Simulation summary

Formula & Symmetry & Case & Functional & Remark & ¹⁴N HFC principal value A$_{ii}$ (lowest in magnitude) [MHz] & ¹⁴N principal hyperfine coupling constant (middle by magnitude) [MHz] & Largest-magnitude principal value of the ¹⁴N hyperfine tensor [MHz] & Core-polarization contribution to the ¹⁴N isotropic hyperfine coupling constant [MHz] \\
\hline
BN & F-43m & Mg on B's site next to a vacancy of B, charge -1, spin 1/2, about C1 symmetry, nucleus: N with 3 B at 1.51 to 1.53 Å, with the most spin & HSE06 hybrid DFT & the ground state is unsure & 12.6 & 12.7 & 110 & -32.3 \\
ordered Hf$_{0.5}$Zr$_{0.5}$O$_{2}$ & Pc & N$_{\mathrm{O}}$–Sc$_{\mathrm{Hf}}$ center, polar orthorhombic phase, Hf and Zr in alternate (001) planes, charge +3, spin 1/2, on the O site with 2 Hf and 1 Zr at a mean 2.11 Å, about C1 symmetry, nucleus: N with 2 O at 1.34 to 1.35 Å, 1 Sc at 2.29 Å and 1 Hf at 2.30 Å, part of the defect and with the most spin & HSE06 hybrid DFT & - & -1.45 & -2.88 & 103 & -34.7 \\
gallium nitride & - & Sc$_{\mathrm{Ga}}$–V$_{\mathrm{N}}$ center, charge +2, spin 1/2, about Cs symmetry, nucleus: N with 4 Ga at 1.90 to 1.98 Å, 3.73 Å from the atom with the most spin, mean of 4 alike & HSE06 hybrid DFT & - & 4.02 & 4.08 & 9.36 & -1.61 \\
zinc oxide & - & In$_{\mathrm{Zn}}$–N$_{\mathrm{O}}$ center, charge +1, spin 1/2, about C1 symmetry, nucleus: N with 3 Zn at 1.98 to 2.12 Å and 1 In at 2.07 Å, part of the defect and with the most spin & HSE06 hybrid DFT & - & -13.1 & -13.8 & 83.0 & -33.2 \\
monoclinic zirconium dioxide & P2$_{1}$/c & N$_{\mathrm{O}}$–Y$_{\mathrm{Zr}}$ center, charge -1, spin 1/2, on the O site with 4 Zr at a mean 2.21 Å, about C1 symmetry, nucleus: N with 3 Zr at 2.17 to 2.25 Å and 1 Y at 2.46 Å, part of the defect and with the most spin & HSE06 hybrid DFT & this charge is never the stable one & -19.6 & -20.2 & 88.6 & -36.9 \\
carbon & Fd$\bar{3}$m & N$_{\mathrm{C}}$–V$_{\mathrm{C}}$ center, charge 0, spin 1/2, about Cs symmetry, nucleus: N with 3 C at 1.47 to 1.48 Å, part of the defect, 2.74 Å from the atom with the most spin & HSE06 hybrid DFT & may be spin-contaminated & 4.81 & 5.87 & 10.1 & -1.05 \\
aluminum nitride & - & Re$_{\mathrm{Al}}$, charge -1, spin 5/2, about C3v symmetry, nucleus: N with 3 Al at 1.84 to 1.85 Å and 1 Re at 2.15 Å, 2.15 Å from the atom with the most spin, mean of 3 alike & HSE06 hybrid DFT & - & 1.72 & 2.25 & 2.37 & -1.27 \\
sinoite (disilicon dinitride oxide) & - & N$_{\mathrm{O}}$–N$_{\mathrm{O}}$ center, charge -1, spin 1/2, about Cs symmetry, nucleus: N with 2 Si at 1.62 Å, part of the defect, 4.02 Å from the atom with the most spin & HSE06 hybrid DFT & this charge is never the stable one & 1.00 & 1.03 & 2.51 & -0.40 \\
β-silicon nitride & - & Ge$_{\mathrm{Si}}$–Ge$_{\mathrm{Si}}$ center, charge -1, spin 1/2, about C1 symmetry, nucleus: N with 2 Si at 1.65 to 1.68 Å and 1 Ge at 1.91 Å, 1.91 Å from the atom with the most spin & HSE06 hybrid DFT & this charge is never the stable one & 79.5 & 79.7 & 101 & -5.59 \\
IGZO & P2/m & N$_{\mathrm{O}}$–V$_{\mathrm{In}}$ center, Ga and Zn ordered in rows, charge -1, spin 1/2, on the In site with 6 O at a mean 2.19 Å and the O site with 1 Ga and 3 In at a mean 2.15 Å, about C1 symmetry, nucleus: N with 1 O at 1.35 Å, 1 Ga at 2.00 Å and 1 In at 2.23 Å, part of the defect and with the most spin & HSE06 hybrid DFT & this charge is never the stable one & -1.46 & 1.85 & 108 & -36.3 \\
HfO2 & Pca21 & N on O's site next to Ti on Hf's site, charge 0, spin 1/2, on the O site with 3 Hf at a mean 2.10 Å, about C1 symmetry, nucleus: N with 1 Ti at 1.94 Å and 2 Hf at 2.26 Å, part of the defect and with the most spin & HSE06 hybrid DFT & this charge is never the stable one; the electron may be partly the host's own & -15.4 & -15.6 & 95.1 & -38.8 \\
anatase titanium dioxide & - & Al$_{\mathrm{Ti}}$–N$_{\mathrm{O}}$ center, charge +1, spin 1/2, about Cs symmetry, nucleus: N with 1 O at 1.33 Å, 1 Al at 1.88 Å and 1 Ti at 1.95 Å, part of the defect and with the most spin & HSE06 hybrid DFT & - & -6.53 & -9.67 & 94.3 & -34.4 \\